First-principles data

According to PBE0-D3(BJ)//ωB97X-D3(BJ), the gas-phase dissociation NHEt → NEt + H (parent molecule: ethylaminyl radical) (remark: not checked against measurements) has a bond dissociation energy at 0 K of 3.56 eV. At the ωB97M-V//ωB97X-D3(BJ) level, the gas-phase dissociation n-C3F7OCH3 → n-C3F7 + OCH3 (parent molecule: heptafluoropropyl methyl ether) (remark: not checked against measurements) shows a bond dissociation energy at 0 K of 4.25 eV. At the ωB97M-V//ωB97X-D3(BJ) level, the splitting of a free TiCl2(OH)2 molecule into neutral TiCl(OH)2 and Cl fragments (remark: not checked against measurements) shows a bond dissociation energy at 0 K of 3.87 eV. According to r2SCAN-D4//ωB97X-D3(BJ), the gas-phase dissociation MgCl(OMe) → Mg(OMe) + Cl (remark: not checked against measurements) has a bond dissociation energy at 0 K of 4.72 eV. At the r2SCAN-D4//ωB97X-D3(BJ) level, the splitting of a free MoOBr3 molecule into neutral MoOBr2 and Br fragments (remark: not checked against measurements) shows a bond dissociation energy at 0 K of 3.02 eV. At the PBE0-D3(BJ)//ωB97X-D3(BJ) level, the splitting of a free WH2Cl3 molecule into neutral WHCl3 and H fragments (remark: not checked against measurements; a structure keeps a stray imaginary mode) shows a bond dissociation energy at 0 K of 2.13 eV. According to ωB97M-V//ωB97X-D3(BJ), the gas-phase dissociation TiF4(NMe3) → TiF3(NMe3) + F (remark: not checked against measurements) has a bond dissociation energy at 0 K of 5.25 eV. According to r2SCAN-D4//ωB97X-D3(BJ), the splitting of a free FeBr(CO) molecule into neutral Fe(CO) and Br fragments (remark: not checked against measurements; a ground state's spin is unsure) has a bond dissociation energy at 0 K of 4.31 eV. At the PBE0-D3(BJ)//ωB97X-D3(BJ) level, the dissociation of gaseous TiF(OH)2 into TiF(OH) and OH (remark: not checked against measurements) shows a bond dissociation energy at 0 K of 5.01 eV. According to B2GP-PLYP-D3(BJ)//ωB97X-D3(BJ), the splitting of a free ZnF(NH2) molecule into neutral Zn(NH2) and F fragments (remark: not checked against measurements) has a bond dissociation energy at 0 K of 5.37 eV. At the ωB97M-V//ωB97X-D3(BJ) level, the gas-phase dissociation InCl(NEt2) → InCl + NEt2 (remark: not checked against measurements) shows a bond dissociation energy at 0 K of 0.54 eV. At the PBE0-D3(BJ)//ωB97X-D3(BJ) level, the gas-phase dissociation Se(OH)(OMe) → Se(OH) + OCH3 (remark: not checked against measurements) shows a bond dissociation energy at 0 K of 2.28 eV. According to CCSD(T)//ωB97X-D3(BJ), the splitting of a free CClI2 molecule into neutral CI2 and Cl fragments (remark: not checked against measurements) has a bond dissociation energy at 0 K of 2.98 eV. At the PBE0-D3(BJ)//ωB97X-D3(BJ) level, the gas-phase dissociation SiMe2(tBu) → SiMe2 + tBu (remark: not checked against measurements) shows a bond dissociation energy at 0 K of 2.33 eV. At the B2GP-PLYP-D3(BJ)//ωB97X-D3(BJ) level, the gas-phase dissociation SiCl2(NHtBu) → SiCl(NHtBu) + Cl (remark: not checked against measurements) shows a bond dissociation energy at 0 K of 2.69 eV. At the PBE0-D3(BJ)//ωB97X-D3(BJ) level, the gas-phase dissociation GeMe3(OPh) → GeMe3 + OPh (remark: not checked against measurements) shows a bond dissociation energy at 0 K of 3.22 eV. At the PBE0-D3(BJ)//ωB97X-D3(BJ) level, the gas-phase dissociation CNMe → CN + CH3 (parent molecule: methyl isocyanide) (remark: not checked against measurements) shows a bond dissociation energy at 0 K of 4.37 eV. According to r2SCAN-D4//ωB97X-D3(BJ), the gas-phase dissociation InMe(iBu) → In(iBu) + CH3 (remark: not checked against measurements) has a bond dissociation energy at 0 K of 1.12 eV. At the CCSD(T)//ωB97X-D3(BJ) level, the gas-phase dissociation LaMe → La + CH3 (remark: not checked against measurements; spin-contaminated; an atom's spin-orbit lowering may be too small) shows a bond dissociation energy at 0 K of 2.65 eV. According to CCSD(T)//ωB97X-D3(BJ), the gas-phase dissociation SiF2(SMe) → SiF2 + SMe (remark: not checked against measurements) has a bond dissociation energy at 0 K of 1.60 eV. At the r2SCAN-D4//ωB97X-D3(BJ) level, the splitting of a free SiCl3(NSi2H6) molecule into neutral SiCl2(NSi2H6) and Cl fragments (remark: not checked against measurements) shows a bond dissociation energy at 0 K of 4.64 eV. At the CCSD(T)//ωB97X-D3(BJ) level, the gas-phase dissociation tBuNHNH2 → CH3C(CH2)(CH3)NHNH2 + H (parent molecule: tert-butylhydrazine) (remark: not checked against measurements) shows a bond dissociation energy at 0 K of 4.31 eV. According to B2GP-PLYP-D3(BJ)//ωB97X-D3(BJ), the splitting of a free GeCl2I molecule into neutral GeClI and Cl fragments (remark: not checked against measurements) has a bond dissociation energy at 0 K of 2.07 eV. According to B2GP-PLYP-D3(BJ)//ωB97X-D3(BJ), the gas-phase dissociation SiF(OSiH3) → SiF + SiH3O (remark: not checked against measurements) has a bond dissociation energy at 0 K of 5.72 eV. At the ωB97M-V//ωB97X-D3(BJ) level, the gas-phase dissociation ZnMe(Me-amd) → Zn(Me-amd) + CH3 (Me-amd: N,N'-dimethylacetamidinato) (remark: not checked against measurements) shows a bond dissociation energy at 0 K of 3.19 eV. According to PBE0-D3(BJ)//ωB97X-D3(BJ), the gas-phase dissociation InCl3(NMe3) → InCl2(NMe3) + Cl (remark: not checked against measurements) has a bond dissociation energy at 0 K of 4.01 eV. According to r2SCAN-D4//ωB97X-D3(BJ), the gas-phase dissociation Nb(NtBu)(NEt2)2 → Nb(NtBu)(NEt2) + NEt2 (remark: not checked against measurements; a ground state's spin is unsure) has a bond dissociation energy at 0 K of 3.70 eV. At the PBE0-D3(BJ)//ωB97X-D3(BJ) level, the splitting of a free HfCl(OH)2 molecule into neutral Hf(OH)2 and Cl fragments (remark: not checked against measurements) shows a bond dissociation energy at 0 K of 5.25 eV. At the PBE0-D3(BJ)//ωB97X-D3(BJ) level, the gas-phase dissociation PdMe → Pd + CH3 (remark: not checked against measurements) shows a bond dissociation energy at 0 K of 1.90 eV. According to PBE0-D3(BJ)//ωB97X-D3(BJ), the gas-phase dissociation OEt → MeCHO + H (parent molecule: ethoxyl radical) (remark: not checked against measurements; a structure keeps a stray imaginary mode) has a bond dissociation energy at 0 K of 0.81 eV. According to ωB97M-V//ωB97X-D3(BJ), the gas-phase dissociation Ta(NEt)Br3 → TaBr3 + NEt (remark: not checked against measurements; a ground state's spin is unsure) has a bond dissociation energy at 0 K of 6.14 eV. At the PBE0-D3(BJ)//ωB97X-D3(BJ) level, the gas-phase dissociation SMe → H2CS + H (parent molecule: methanethiyl radical) (remark: not checked against measurements) shows a bond dissociation energy at 0 K of 2.33 eV.